Simulation summary

## Al(CH<sub>3</sub>)<sub>3</sub>F* on Pt(111)
rev-vdW-DF2 results
remark: a bond is so stretched that an adsorbate may be little more than its pieces
shortest bond from adsorbate Al to surface Pt: 2.43 Å
shortest bond from adsorbate C to surface Pt: 2.13 Å
Al-F bond length within the adsorbate: 1.67 Å